DFT results

When Ba₂O₄Y (I4/mmm) is calculated with r²SCAN, the Bader volume averaged over Ba sites is 25.3 Å^3, the Bader volume averaged over Y sites is 11.6 Å^3 and the Bader volume averaged over O sites is 16.6 Å^3.
When GdNbO₄ (gadolinium niobate) (C2/c) is calculated with r²SCAN, the elastic stiffness C44 is 57.2 GPa, the elastic stiffness C55 is 74.5 GPa, the elastic stiffness C66 is 50.6 GPa, the elastic stiffness C15 is 31.1 GPa, the elastic stiffness C25 is 0.7 GPa and the elastic stiffness C35 is -23.2 GPa.
We ran r²SCAN on ScZrGa3 (Cmcm) and found that its real part of the dielectric function at 633 nm is 6.4 and its Im(ε) at 633 nm is 17.
We ran r²SCAN on CoTi₂ (Cmcm) and found that its number of electrons in occupied 3d states per Ti atom is 3.0, its barycentre of the filled part of the Ti 3d band referenced to the Fermi energy is -1.55 eV, its number of electrons in occupied 3d states per Co atom is 7.9 and its barycentre of the filled part of the Co 3d band referenced to the Fermi energy is -1.97 eV.
We ran r²SCAN on Ag₃Ba₂Ga₄In (P4̄m2) and found that its first-neighbor distance r(Ag–Ga) is 2.69 Å, its first-neighbor distance r(In–Ga) is 2.78 Å and its first-neighbor distance r(Ba–Ga) is 3.52 Å.
We ran r²SCAN+rVV10 on ordered BaTe₀.₅S₀.₅ (P4/mmm) and found that its hole effective mass m_h* in the (001) plane is 0.54 m₀ and its hole effective mass along c is 1.2 m₀.
When Mg2Ag3Sn2 (Immm) is calculated with r²SCAN, the G is 19.1 GPa, the tensile modulus is 52.1 GPa, the negative ratio of transverse to axial strain is 0.37, the ρ_calc is 6.81 g/cm^3, the bulk modulus −V(∂P/∂V) is 64.5 GPa and the universal anisotropy index A^U is 0.97.
We ran r²SCAN on Al₂La₂Ni₁₅ (R3̄m) and found that its average volume per atom is 13.1 Å3/atom.
We ran r²SCAN on Nb₂Si₆Ta (C222) and found that its L* (CIELAB colour) is 77, its CIELAB a* is -3, its colour coordinate b* is -2 and its C* is 4.
We ran r²SCAN on BaSrIn2Sn2 (P63/mmc) and found that its free-carrier plasma frequency is 2.14 eV, its root-mean-square Fermi velocity is 4.49 ×10⁵ m/s, its ρ_0 × λ is 51.3 ×10⁻¹⁶ Ω m², its minimum plasma frequency is 1.76 eV, its largest principal value of ω_p is 2.76 eV and its product of bulk resistivity and mean free path (ρ_0λ) along the optimal axis is 32.7 ×10⁻¹⁶ Ω m².
We ran r²SCAN on AgCu₂Ga (Pmmn) and found that its zz component of the Ga electric-field-gradient tensor in its principal axis system is 3.27 ×10²¹ V/m², its Ga-site field-gradient asymmetry parameter is 0.79, its modulus of the gallium nuclear quadrupole coupling e²Qq/h is 13.5 MHz and its highest Ga NQR frequency is 7.44 MHz.
When ordered Mg₀.₅Hg₀.₅I (R3̄m) is calculated with r²SCAN + spin-orbit coupling, the magnitude of the valence-band spin splitting is 0.00 meV, the spin-splitting parameter α of the valence band is 0.00 eV Å, the conduction-band spin splitting is 0.00 meV and the CB spin-splitting coefficient α is 0.00 eV Å.
When CeIn₂ (Imma) is calculated with r²SCAN, the small-sphere absorption in water over the 400–700 nm range is 14 μm²/μm³ and the small-sphere absorption in water over the 700–1350 nm range is 4.9 μm²/μm³.
When TiNi4Ge (C2/m) is calculated with r²SCAN, the G is 61.9 GPa, the tensile modulus is 168 GPa, the negative ratio of transverse to axial strain is 0.36, the ρ_calc is 8.44 g/cm^3, the bulk modulus −V(∂P/∂V) is 202 GPa and the universal anisotropy index A^U is 2.5.
When Mn₄Na₃Te₆ (C2/m) is calculated with r²SCAN+rVV10, the average volume per atom is 29.3 Å3/atom.
We ran r²SCAN on Ga₂PtZr₅ (I4/mcm) and found that its shortest Ga–Ga distance is 2.57 Å, its first-neighbor distance r(Zr–Ga) is 2.78 Å and its first-neighbor distance r(Zr–Pt) is 2.92 Å.
We ran r²SCAN+rVV10 on BaBr₈In₂Th (Pmmm) and found that its average volume per atom is 34.9 Å3/atom.
We ran r²SCAN on Al₃PtY₂ (P6₃/mmc) and found that its ρλ along the worst axis is 21.6 ×10⁻¹⁶ Ω m².
When Cu₃InLa₂Sn₄ (P4̄m2) is calculated with r²SCAN, the number of electrons in occupied 5d states per La atom is 2.2, the barycentre of the filled part of the La 5d band referenced to the Fermi energy is -2.65 eV, the number of electrons in occupied 4f states per La atom is 0.2, the barycentre of the filled part of the La 4f band referenced to the Fermi energy is -1.65 eV, the number of electrons in occupied 3d states per Cu atom is 9.7 and the barycentre of the filled part of the Cu 3d band referenced to the Fermi energy is -3.51 eV.
We ran r²SCAN shifted to the HSE06 gap on As₄Ba₂Li₄Sr (Immm) and found that its theoretical absorption threshold measured from the band-gap energy is 1.12 eV, its optical absorption edge at 10 μm⁻¹ (direct transitions only) is 2.58 eV, its α_direct at λ = 589 nm is 8.1 per μm and its ideal solar cell efficiency for a 0.5 μm thick absorber with direct absorption only is 9.6 %.
We ran r²SCAN on TiCuGaSi (P4/nmm) and found that its ΔE_f is -0.38 eV/atom.
We ran r²SCAN on CoMn₅S₈ (F4̄3m) and found that its saturation magnetic polarisation J_s is 0.37 T and its P(E_F) is 100 %.
We ran HSE on LiNaPaTe₃ (Cmcm) and found that its theoretical minimum direct band gap is 2.27 eV.
When CoRhScSn (F4̄3m) is calculated with r²SCAN, the number of electrons in occupied 3d states per Sc atom is 1.9, the barycentre of the filled part of the Sc 3d band referenced to the Fermi energy is -2.39 eV, the number of electrons in occupied 3d states per Co atom is 7.9, the barycentre of the filled part of the Co 3d band referenced to the Fermi energy is -2.10 eV, the number of electrons in occupied 4d states per Rh atom is 8.5 and the barycentre of the filled part of the Rh 4d band referenced to the Fermi energy is -2.74 eV.
When MgP₂Pd₃ (C2/m) is calculated with r²SCAN, the ΔE_f is -0.55 eV/atom.
When AuIr₂Nb₂ (P4/mbm) is calculated with r²SCAN, the ρλ along the worst axis is 14.3 ×10⁻¹⁶ Ω m².
We ran r²SCAN on La₃Sn (I4/mmm) and found that its small-sphere absorption in water over the 400–700 nm range is 16 μm²/μm³ and its small-sphere absorption in water over the 700–1350 nm range is 4.6 μm²/μm³.
When NiRu2IrAl4 (R-3m) is calculated with r²SCAN, the DOS(E_F) is 0.17 per eV per atom.
We ran r²SCAN+rVV10 on Cl₈In₂Sn₃ (C2/m) and found that its average volume per atom is 31.1 Å3/atom.
When Mg2CoIrP2 (Ibam) is calculated with r²SCAN, the magnetic moment per atom is 0.00 μB/atom.
When NbO₇V₂ (Pa3̄) is calculated with r²SCAN+U, the DOS(E_F) is 0.30 per eV per atom.
We ran r²SCAN on Ag₄Al₂MgY (R3̄m) and found that its ρλ along the worst axis is 11.4 ×10⁻¹⁶ Ω m².